{"formula": "monoclinic Ca2 In1 Mo1 O6", "sg": "C2/m, monoclinic", "xc": "r2SCAN+U", "shear modulus G [GPa]": 66.4, "Young's modulus (Y) [GPa]": 175, "Poisson's ratio": 0.32, "density [g/cm^3]": 5.12, "bulk modulus B [GPa]": 157, "universal anisotropy factor A_U": 0.36}